HSE06 gives the (11$\bar{2}$0) Al$_{5}$P$_{2}$As$_{2}$Sb surface [R3m] (film 6.0 angstroms in thickness) a mean distance to the closest neighbouring atom of 2.402 angstrom, a z$_{max}$ − z$_{min}$ of the slab's atomic positions of 4.961 angstrom and a shortest interatomic distance of 2.314 angstrom.
rev-vdW-DF2 gives the (11-20) surface of Zn4SSe2Te [R3m] (6.0 Å film) an electron affinity χ of 3.93 eV.
PBEsol predicts that the (100) dititanium carbide surface [Pnma] (film 9.9 angstroms in thickness) has a workfunction of 2.77 eV.
mBJ predicts that Te substituting for As in MgSnPAs [I2$_{1}$2$_{1}$2$_{1}$] (1 in every 8 substituted) has a calculated maximum gap around the Fermi energy of 1.432 eV and a calculated E$_{gap}$ (HOMO-LUMO) of 0.000 eV.
rVV10 gives a neutral Te monovacancy (site 1 of 3) in PdTa$_{2}$Te$_{6}$ [C2/m] (27 atoms/cell) a DOS within ~0.4 eV of E$_{F}$ of 0.429 states/eV per atom.
r2SCAN predicts that a neutral Rh self-interstitial in La$_{2}$YRh$_{4}$Sb$_{3}$ [P$\bar{4}$m2] (30 atoms/cell) has a DOS within ~0.4 eV of E$_{F}$ of 0.635 states/eV per atom.
BLYP predicts that the (10$\bar{1}$0) Y$_{3}$AgAl$_{3}$Ge$_{2}$ surface [P$\bar{6}$2m] (film 18.1 angstroms in thickness) has a workfunction of 2.58 eV.
HISS gives a neutral Pt monovacancy in Ba$_{2}$Pt$_{6}$GaGe [R$\bar{3}$m] (30 atoms/cell) a DOS within ~0.4 eV of E$_{F}$ of 0.289 states/eV per atom.
PBEsol predicts that LaIn$_{3}$Bi$_{2}$ [C2/c] has a formation energy per atom of -0.34 eV atom⁻¹.
TM gives Sb substituting for Te in Mg$_{2}$AgAlTe$_{4}$ [I$\bar{4}$2m] (1 in every 20 substituted) a total magnetization of the cell of 0.998 μ_B and a largest single-site spin moment (m$_{max}$) of 0.218 μ_B.
PBEsol+DMFT predicts that the (100) YFeSi surface [P4/nmm] (film 6.0 angstroms in thickness) has a maximum PM-phase persistent d-shell moment of 1.045 μ_B and a highest instantaneous on-site magnetic moment of the d electrons of 1.919 μ_B.
r2SCAN gives Br substituting for O (next to 1 Fe) in K2NaFeO3 [Cmme] (1 in 12) a total magnetization of the cell of 1 μ_B and a largest single-site spin moment (m$_{max}$) of 3.697 μ_B.
PBEsol gives the (11$\bar{2}$0) InSbTe$_{2}$ surface [R3m] (film 8.6 angstroms in thickness) an ionization potential of 4.46 eV.
r2SCAN gives LaCoPoO$_{6}$ [P312] a polycrystalline shear modulus in the Voigt-Reuss-Hill approximation of 55.99 GPa, a Young's modulus (Voigt–Reuss–Hill average) of 148.7 GPa, an elastic tensor component C$_{11}$ of 248.9 GPa, an elastic tensor component C$_{12}$ of 124.2 GPa and an elastic tensor component C$_{13}$ of 98.33 GPa.
DD-r2SCANH predicts that a neutral H interstitial in In8Te2Se3S3 [Pm] (32-atom cell) (remark: doubtful) has a calculated maximum gap around the Fermi energy of 0.630 eV.
HSE06 predicts that the (100) Zr$_{2}$Ni$_{2}$Sn surface [P4$_{2}$/mnm] (film 10.5 angstroms in thickness) has a DOS within ~0.2 eV of E$_{F}$ of 0.515 states/eV per atom.